Task: estimate the r2SCAN+rVV10 result for a film of Al(110) on Pr2O2Te(103) (remark: this method failed a lab check: work of separation).
Answer: work of separation 0.973 J/m²

Task: estimate the r2SCAN+rVV10 result for I4122 CdAs2(100) on P-3m1 La2O3(01-11).
Answer: work of separation 0.599 J/m², shortest distance across 2.19 Å and interface dipole 1.60 eV

Task: estimate the r2SCAN+rVV10 result for a film of HoAuSn(110) on SnO2(110), coincidence cell 2.
Answer: work of separation 2.37 J/m², shortest distance across 2.20 Å and interface dipole -1.47 eV

Q: What does r2SCAN+rVV10 give for a film of MgMoO4(110) on AgGaSe2(110)?
A: The work of separation is 0.446 J/m², the shortest distance across is 2.00 Å and the interface dipole is -0.787 eV.

Task: estimate the r2SCAN+rVV10 result for a film of TaSi2(10-10) on Al(100), coincidence cell 3.
Answer: work of separation 2.78 J/m², shortest distance across 2.50 Å and contact potential -0.435 eV

Task: estimate the r2SCAN+rVV10 result for a film of W5Si3(101) on MgSiN2(010) (remark: this method failed a lab check: work of separation).
Answer: work of separation 2.81 J/m²

Task: estimate the r2SCAN+rVV10 result for P4/nmm BiOCl(001) on F-43m CdSe(100).
Answer: work of separation 0.222 J/m², shortest distance across 3.14 Å and interface dipole -0.265 eV

Task: estimate the r2SCAN+rVV10 result for a film of AlF3(10-14) on InP(110).
Answer: work of separation 0.740 J/m², shortest distance across 2.20 Å and interface dipole 1.88 eV

Q: What does r2SCAN+rVV10 give for a film of ZnTe(110) on MgO(100), coincidence cell 2?
A: The work of separation is 0.236 J/m², the shortest distance across is 3.39 Å and the interface dipole is 0.221 eV.

Q: What does r2SCAN+rVV10 give for P2/c MgWO4(010) on I4/mmm Ba4As2O(101)?
A: The work of separation is 0.789 J/m², the shortest distance across is 2.59 Å and the interface dipole is 0.909 eV.

Task: estimate the r2SCAN+rVV10 result for Re(0001) on top of TaN-terminated ε-TaN-structured TaN(0001).
Answer: work of separation 3.50 J/m², work of adhesion (at most twice the metal's surface energy) 3.50 J/m², contact angle 84.7 degrees and spacing 1.93 Å

Q: What does r2SCAN+rVV10 give for Au(111) on top of Mo2C(101)?
A: The work of separation is 2.81 J/m², the work of adhesion (at most twice the metal's surface energy) is 2.45 J/m², the contact angle is 0 degrees and the spacing is 1.95 Å.